DFT results

At the LAK + Landauer transport level, the asymmetric 35.4° grain boundary (1 -4 1)/(-11 -4 5) (Σ27) in CsCl-type RhAl (remark: the same calculation in r2SCAN missed its lab check on pure metals' clean boundaries) shows a specific resistance of 3.58 fΩ m², an average probability that an electron coming from the (1 -4 1) grain is reflected of 61.3 %, an average probability that an electron coming from the (-11 -4 5) grain is reflected of 59.2 % and a Landauer conductance divided by cross-sectional area of 0.1684 ×10¹⁵ S/m².